Calculated properties

| Crystal | Symmetry | Theory | Result |
|---|---|---|---|
| LaAg$_{3}$Zn$_{2}$ | P6/mmm | DFT (r2SCAN) | stiffness matrix element C$_{11}$ 124 GPa; stiffness matrix element C$_{12}$ 58.9 GPa; stiffness matrix element C$_{13}$ 66.8 GPa; stiffness matrix element C$_{33}$ 125 GPa; stiffness matrix element C$_{44}$ 36.5 GPa |
| Ca$_{2}$MgIn$_{2}$ | C2/m | DFT (r2SCAN) | shear modulus of elasticity 18.1 GPa; Young's modulus (Y) 46.5 GPa; Poisson ratio 0.28; density ρ 3.81 g cm⁻³; bulk modulus (K) 34.8 GPa; Ranganathan–Ostoja-Starzewski anisotropy index 1.6 |
| Sc2HfZn6 | P6/mmm | DFT (r2SCAN) | bare conduction-electron plasma energy E$_{p}$ 4.68 eV; lowest bare plasma energy over all polarisations 3.82 eV; lowest volume plasmon energy E$_{p}$ 14.41 eV; −Re(ε)/Im(ε) at a wavelength of 633 nm 0.41; opaque-surface solar absorptance α$_{sol}$ 42 %; daylight transmittance of a 10 nm film 39 % |
| Pd$_{2}$Pt$_{9}$In | P4/mmm | DFT (r2SCAN) | mean interband ε″ (800–2500 nm) 73 |
| C$_{8}$H$_{6}$FKO$_{3}$ | P2$_{1}$/c | r²SCAN+rVV10 | shortest H–C bond length 1.08 Å; shortest C–O bond length 1.25 Å; shortest C–F bond length 1.35 Å; shortest K–O bond length 2.66 Å |
| Sr2Au | Pnnm | DFT (r2SCAN) | average volume per atom 41.6 Å³/atom |
| dimanganese arsenide | Pnma | DFT (r2SCAN) | ΔH$_{f}$ -0.33 eV atom⁻¹ |
| Y$_{6}$BSe$_{5}$ | C2/m | DFT (r2SCAN) | calculated band gap 0.00 eV |
| MgAu2Al | Fm-3m | DFT (r2SCAN) | bare conduction-electron plasma energy E$_{p}$ 8.62 eV; lowest volume plasmon energy E$_{p}$ 15.44 eV; −Re(ε)/Im(ε) at a wavelength of 633 nm 0.82; opaque-surface solar absorptance α$_{sol}$ 19 %; daylight transmittance of a 10 nm film 15 %; mean interband ε″ (800–2500 nm) 24 |
| Ca$_{2}$InGaSe$_{5}$ | Cmc2$_{1}$ | r²SCAN+rVV10 | hole mass parallel to the c-axis 0.65 mₑ; hole eff. mass (a direction) 2.1 mₑ; b-axis hole effective mass 4.2 mₑ |
| BaRh2Cu | R-3m | DFT (r2SCAN) | stiffness matrix element C$_{11}$ 207 GPa; stiffness matrix element C$_{12}$ 77.1 GPa; stiffness matrix element C$_{13}$ 23.4 GPa; stiffness matrix element C$_{33}$ 120 GPa; stiffness matrix element C$_{44}$ 10.0 GPa; stiffness matrix element C$_{14}$ 2.1 GPa |
| LiPb$_{2}$BrCl$_{4}$ | C2/m | r²SCAN+rVV10 | average volume per atom 24.8 Å³/atom |
| Ti$_{4}$SiN$_{2}$S | P$\bar{6}$m2 | DFT (r2SCAN) | sulfur 3p occupation number per atom 4.6; normalized first moment of the occupied S 3p projected density of states about E$_{F}$ -5.57 eV |
| BaRhBi$_{2}$ | Cmcm | r²SCAN+rVV10 | average Bader charge of Ba 1.27 e; average Bader charge of Rh -0.73 e; average Bader charge of Bi -0.27 e |
| Pb4SBr6 | Cm | hybrid DFT (HSE06) | calculated band gap 2.87 eV |
| Ti$_{4}$Fe$_{3}$Pd | P4/mmm | DFT (r2SCAN) | worst-axis ρ$_{0λ}$ 11.1 ×10⁻¹⁶ Ω m²; transport spin polarisation 69 % |
| cobalt sulfate | F$\bar{4}$3m | hybrid DFT (HSE06) | calculated band gap 4.79 eV |
| Cs$_{2}$H$_{2}$Te | C2/c | hybrid DFT (HSE06) | calculated minimum vertical gap between the valence and conduction bands 3.75 eV; calculated band gap with SOC 3.37 eV; calculated SOC-corrected minimum direct gap 3.59 eV |
| Ba2MgAg3Ga4 | P-4m2 | DFT (r2SCAN) | energy width ΔE of the hyperbolic window 0.00 eV; mean interband ε″ (800–2500 nm) 35 |
| Ti6RhZn | Pm-3 | DFT (r2SCAN) | average volume per atom 15.9 Å³/atom |
| MnIn$_{3}$O$_{6}$ | R$\bar{3}$ | r²SCAN with spin–orbit coupling | magnetocrystalline anisotropy coefficient -0.024 MJ/m³; MAE -0.019 meV per magnetic atom; net spin magnetization 0.37 T |
| Mo$_{8}$Ru | I4/mmm | DFT (r2SCAN) | shear modulus of elasticity 117 GPa; Young's modulus (Y) 307 GPa; Poisson ratio 0.32; density ρ 10.4 g cm⁻³; bulk modulus (K) 277 GPa; Ranganathan–Ostoja-Starzewski anisotropy index 0.17 |
| Ba$_{3}$UZrS$_{6}$ | R$\bar{3}$c | r²SCAN+rVV10 | barium 5p occupation number per atom 6.0; Ba 5p-band center vs. VBM (occupied states) -13.96 eV; uranium 6d occupation number per atom 2.3; uranium 5f occupation number per atom 3.1; U 5f-band center vs. VBM (occupied states) -0.60 eV; zirconium 4d occupation number per atom 2.8 |
| Y$_{6}$Bi$_{3}$SbSe$_{2}$ | C2/m | r²SCAN+rVV10 | interband ε$_{2}$ at 3 eV 11; interband ε$_{2}$ at 5 eV 9.4 |
| Cs$_{2}$Ho$_{2}$PuS$_{6}$ | C2/m | r²SCAN+rVV10 | electron effective mass along [100] 20 mₑ; electron effective mass along b 44 mₑ |
| carbon nitride imide (C$_{2}$HN$_{3}$) | - | r²SCAN shifted to the HSE06 gap | n (E ∥ a, λ = 589 nm) 2.07; refractive index n along [010] at λ = 589 nm 2.13; index of refraction along c at a wavelength of 589 nm 2.07 |
| KLuBeSe$_{3}$ | Cmcm | r²SCAN with spin–orbit coupling | spin-orbit-induced spin splitting in the valence band 0.00 meV; valence-band spin-splitting coefficient α 0.00 eV Å; spin-splitting energy ΔE (CB) 0.00 meV; spin-splitting strength α in the conduction band 0.00 eV Å |
| Rb$_{3}$CaAs$_{2}$O$_{6}$ | P$\bar{3}$m1 | DFT (r2SCAN) | oxygen 2p occupation number per atom 5.1; normalized first moment of the occupied O 2p projected density of states about E$_{F}$ -2.77 eV |
| Ca$_{2}$GaBiP | P2$_{1}$/m | r²SCAN+rVV10 | calculated band gap 0.00 eV |
| Ag$_{2}$MgBr$_{4}$ | I$\bar{4}$2m | r²SCAN+rVV10 | average Bader volume of Ag 24.6 Å³; average Bader volume of Mg 6.6 Å³; average Bader volume of Br 38.4 Å³ |
| FrUZrTe5 | Pmma | r²SCAN+rVV10 | Fr-site V$_{zz}$ 2.01 ×10²¹ V/m²; quadrupole asymmetry parameter for francium 0.57; Zr-site V$_{zz}$ -5.80 ×10²¹ V/m²; quadrupole asymmetry parameter for zirconium 0.14; magnitude of the Zr quadrupole coupling constant 24.7 MHz; highest pure quadrupole resonance frequency of zirconium 7.37 MHz |
| Li$_{4}$PtHfO$_{6}$ | C2 | hybrid DFT (HSE06) | calculated band gap 4.08 eV |